DFT results

| compound | space group | method | result |
|---|---|---|---|
| Mg2Cu3Au4 | C2/m | r²SCAN | imaginary part of the interband dielectric function at 0.5 eV 74; imaginary part of the interband dielectric function at 0.75 eV 72; imaginary part of the interband dielectric function at 1 eV 41; imaginary part of the interband dielectric function at 1.25 eV 19; imaginary part of the interband dielectric function at 1.5 eV 10; imaginary part of the interband dielectric function at 2 eV 5.4 |
| orthorhombic Cu3SrSi | Imma | r²SCAN | average volume per atom 18.0 A^3/atom |
| CaIrF6 | C2/m | r²SCAN shifted to the HSE06 gap | RI at 589 nm (vibration direction 7° from a) 1.52; refractive index at 589 nm in a direction 32° from the b axis 1.56; n (λ = 589 nm, E at 45° to c) 1.60 |
| monoclinic PaSe2I2 | C2/m | r²SCAN+rVV10 | magnitude of ms(Pa) with SOC 0.82 Bohr magnetons; net μ_spin (SOC) 0.93 μB per formula unit |
| cubic Rh7La4As6 | Im-3m | r²SCAN | colour parameter L* 73; CIE a* 4; CIELAB b* (+ yellow, − blue) 9; chroma in the CIE L*a*b* colour space 9 |
| tetragonal Be2Pm2GeO7 | P-421m | r²SCAN | electron density-of-states effective mass 0.53 m₀; CB effective density of states at 300 K 9.6e+18 cm^-3; energy separation between the two lowest conduction bands 0.60 eV; hole effective mass 16 m₀; valence-band density-of-states effective mass 18 m₀; effective DOS Nv (T = 300 K) 1.9e+21 cm^-3 |
| SrLa2Y | R3m | r²SCAN | formation energy per atom 0.08 eV per atom |
| orthorhombic CuPt2Ge | Fmmm | r²SCAN | average volume per atom 14.2 A^3/atom |
| tetragonal Ga4IrRh3La2 | P-4m2 | r²SCAN | Re εr at 633 nm wavelength -0.13; imaginary part of the dielectric constant at a wavelength of 633 nm 21 |
| rhombohedral Ni8YLa3 | R3m | r²SCAN | unscreened Drude plasma energy 3.04 eV; lowest principal unscreened plasma frequency 2.95 eV; energy of the lowest plasmon mode 12.87 eV; total solar absorptance of an opaque surface 39 %; visible transmittance T_vis at a film thickness of 10 nm 17 %; bandwidth of hyperbolic dispersion 0.00 eV |
| monoclinic C6H3FeN2O5 | C2/c | r²SCAN+rVV10 | mh* along a 8.7 m₀; mh* (⊥ ab plane) 37 m₀ |
| monoclinic BiPdBa4 | C2/c | r²SCAN | ρλ product along the least favorable axis 92.5 ×10⁻¹⁶ Ω m²; spin polarization of the current 4 % |